First-principles data

| compound | space group | system | functional | remark | result |
|---|---|---|---|---|---|
| zinc-blende InAs | F-43m | Hf on In's site, charge +1 | DFT-PBEsol | the host's gap nearly or wholly closes in this functional | direction-independent on-site spring constant k of hafnium 12.4 eV/Å² |
| sapphire (Al₂O₃) | - | Hf_Al center, in the q = +1 charge state | DFT-HSE06 | - | smallest eigenvalue of the on-site force-constant matrix of Hf 28.6 eV/Å²; on-site force constant of Hf along the intermediate principal axis 36.5 eV/Å²; largest eigenvalue of the on-site force-constant matrix of Hf 36.5 eV/Å² |
| rhombohedral ZnInGaO₄ | R3m, #160 | Hf_Ga center, modeled as ordered, charge state q = +1 | DFT-r2SCAN | - | smallest eigenvalue of the on-site force-constant matrix of Hf 25.1 eV/Å²; on-site force constant of Hf along the intermediate principal axis 34.4 eV/Å²; largest eigenvalue of the on-site force-constant matrix of Hf 34.4 eV/Å² |